Computed values

Zr (P6$_3$/mmc, #194), Ca replacing Zr at the I$_2$ fault, (0001) plane, / RPBE on r2SCAN geometries (remark: not checked against measurements; the reference site may not be converged) / E$_{seg}$ at the site nearest the fault plane, negative for binding 0.018 eV / ΔE$_{seg}$ (most favorable site near the fault, negative = segregation favored) -0.007 eV
the third intermediate in the aqueous cleavage of the Si-N bond of Si(NH2)3-NHSi(CH3)3 (a cluster model of SiCN) by HF2⁻, 3 further explicit waters, etchant at 1 mol/L, associative path; at this point: adduct / ωB97M-V/SMD//B3LYP-D4 / WBI(Si–N_leaving) 0.40 / IAO charge on the central Si atom 1.76 e / leaving-nitrogen IAO charge -0.94 e / Wiberg bond order of the new Si–F bond 0.47
amorphous 2:2:1 indium-gallium-zinc oxide, In atom (bonded to 6 O; 3.01 Å from the defect) at interstitial H (charge -1; as H on metal; nearest metals Ga at 1.7 Å, Zn at 1.7 Å, In at 3.0 Å, Ga at 3.0 Å and In at 3.2 Å) / LAK on r2SCAN geometries (remark: such values missed their lab check, which had only other elements; a learned potential made the glass; usually not the lowest form at this charge; includes a lasting rearrangement of the glass) / ¹¹⁵In quadrupolar coupling constant C_Q -208 MHz
P at the Σ9 (114)[1-10] symmetric tilt grain boundary in bcc Mo, substituting on the most open Mo site, one solute atom per 0.84 nm² / DFT-r2SCAN (remark: this method missed its lab check) / impurity segregation energy with respect to the substitutional position in bulk Mo (negative = attractive) -0.13 eV